Computed values

r2SCAN+U run on F6MnRb2 (P63mc) (remark: the magnetic order is undecided) finished: net spin moment = 0.33 μ_B/atom